Computed values

O on 2 ML Pd/Nb(110) under +2% strain was studied in BEEF-vdW (Quantum ESPRESSO, free layers: 2, layers: 4) (remark: may be unconverged), where its adsorbate-induced work function change at 1/4 ML equals 0.43 eV.
C making the Si(0)-Si(+3)-O diffusion jump at the (110)-oriented Si/SiO<sub>2</sub> boundary subjected to +4.0% strain (structural model A, entry no. 8: 2.34 Å Si-Si bond, 134° Si-O-Si angle) was studied in r2SCAN (VASP, relaxed), where its energy of formation relative to the atom in the silicon crystal equals 0.986 eV and its reaction energy of the hop equals 2.67 eV.
Within r2SCAN (our DFT code, unrelaxed), a-Ti<sub>0.50</sub>(Si,Ge)0.50/Si<sub>0.5</sub>Ge<sub>0.5</sub> contact sample 10 with interstitial S in the film (site 3, neighbors: 3 Ti, 1 Ge, 3 Si) is found to have an E<sub>seg</sub> (bulk → site) of 2.37 eV and a ΔΦ<sub>Bn</sub> of -0.022 eV.
arsenic diffusion via the Si²⁺–O–Si⁴⁺ bridge (across site 21, ∠Si–O–Si = 150°) in Si(001)/SiO<sub>2</sub> interface model B strained by -1.2% was studied in hybrid DFT (HSE06), where its energy of formation relative to the atom in the silicon crystal equals 3.82 eV, its reaction energy of the hop equals 0.338 eV and its migration barrier equals 0.465 eV.
a Σ5 twist (100) grain boundary in Mo with its tight atom taken out was studied in PET-MAD (a learned potential), where its energy of segregation per defect equals -0.63 eV, its grain-boundary energy γ<sub>GB</sub> equals 2.75 J/m2 and its grain boundary expansion equals 0.274 Å.
Within HSE06+SOC, the Ge-site Sn impurity in the a-Ni<sub>0.50</sub>(Si,Ge)0.50 contact layer on Si<sub>0.5</sub>Ge<sub>0.5</sub> (sample 2, site 1, coordination shell: 4 Ni, 2 Si) is found to have an E<sub>seg</sub> (bulk → site) of -0.0563 eV and a ΔΦ<sub>Bn</sub> of 0.0315 eV.
Within r2SCAN (VASP, relaxed), O hopping along Si⁰-Si²⁺-O at a Si(001)/SiO2 interface, model A (entry 30: Si-Si 2.39 Å, Si-O-Si 141°) at +3.0% strain is found to have a reaction energy of the hop of 5.08 eV and a migration barrier of 5.18 eV.
a Σ27(115) grain boundary in Rh with S in hole 1 and F in hole 2 and F for its roomy atom was studied in r2SCAN (CP2K, on a learned potential's structure), where its GB resistance-area product (RA) equals 0.771 fΩ m².